First-principles data

Compound; Space group; Functional; Formation energy per atom [eV per atom]
Ca3Ni4As4; Immm; r2SCAN; -0.83
ZnNi₂Y; P6₃/mmc; r2SCAN; -0.38
AlCu₂Br₈; P-1; r2SCAN+rVV10; -0.61
NbRu3Ga2; P4/mmm; r2SCAN; -0.43
Pt₃Ru₃V₂; Pmmm; r2SCAN; -0.39
Ga₂Zn₂YLa₂; R-3m; r2SCAN; -0.50
Pd₃CoLa₆; P2₁/c; r2SCAN; -0.47
La₄GeTeSe₂; P2/m; r2SCAN+rVV10; -1.90
Ca2NiP2; C2/m; r2SCAN; -1.09
Tl2InGaCl6; R-3; r2SCAN+rVV10; -1.23
C₆H₅AgN₂O₂S; P2₁2₁2₁; r2SCAN+rVV10; -0.18
RhAgAsO₆; P-31c; r2SCAN; -0.77